First-principles data

CsCd2As2H in I4mm | r²SCAN | calculated band gap E_g: 0.92 eV
Tl3TaSe4 in I-43m | r²SCAN+rVV10 | mean atomic volume: 30.5 Å^3/atom
Ir₆GeP₂ in I4/mmm, tetragonal | r²SCAN | formation energy per atom: -0.34 eV per atom
CaSO4 in P6222 | r²SCAN, of the electrons alone, at long wavelengths | refractive index (RI): 1.530 | linear birefringence: 0.067 [experiment: refractive index = 1.505 (soluble anhydrite); CaSO4 (anhydrite, Cmcm): size of the birefringence = 0.044 (at 589 nm, gamma minus alpha)]
wurtzite InN | r²SCAN+rVV10 | formation energy per atom: -0.15 eV per atom [experiment: formation enthalpy = -4.6 kcal/mol (wurtzite, 298 K)]
LiCaP in Pnma, orthorhombic | HSE | calculated direct gap E_g^dir: 1.99 eV
Sr₃In₂P₄ in Pnnm, orthorhombic | r²SCAN | mean atomic volume: 27.1 Å^3/atom
Tc₅ZnGa₃Si₆ in C2, monoclinic | r²SCAN (remark: without LO-TO splitting) | maximum zone-center phonon frequency (no LO-TO splitting): 443 cm⁻¹
ThRu₃Si₂ in P6/mmm, hexagonal | GGA-PBE | calculated band gap E_g: 0.00 eV
NaNb₂O₄Br₃ in Cmm2, orthorhombic | rev-vdW-DF2 | density: 3.93 g/cm³
BaRu₂Sb₂ in I4/mmm, tetragonal, wavelength: 633, thickness: 10 | GGA-PBEsol | CIE b*: 11 | chroma C*: 11 | fraction of incident solar radiation absorbed by a flat surface: 51 % | light transmittance τ_v of a layer of thickness 10 nm under daylight illumination: 30 % | width of the photon-energy range with indefinite permittivity: 0.00 eV | difference in reflectivity between polarization directions at a wavelength of 633 nm: 10 points
BaPbBr₂F₂ in P4mm, tetragonal | HSE | calculated direct gap E_g^dir: 4.44 eV
rocksalt InTe | r²SCAN+rVV10 | transparency bandwidth above the lowest plasmon energy: 0.09 eV | width of the photon-energy range with indefinite permittivity: 0.00 eV | chroma C*: 17 | CIELAB lightness: 73 | CIE a*: -10 | CIE b*: -14
Li₆Cu₈Cd₁₅ in R3̄m, rhombohedral, wavelength: 633, thickness: 10 | r²SCAN, for the best-conducting or the mean polarisation (remark: above a zero of ε1 at 2.72 eV that is too damped to count) | energy ħω_pl of the lowest plasma resonance (highest-conductivity or mean polarisation): 8.85 eV
KBa4Zn2Al3Bi in P-6m2 | GGA-PBEsol | net magnetic moment μ: 0.00 Bohr magnetons per atom
TlGeSbTe3 in P3m1 | HSE | calculated direct gap E_g^dir: 0.71 eV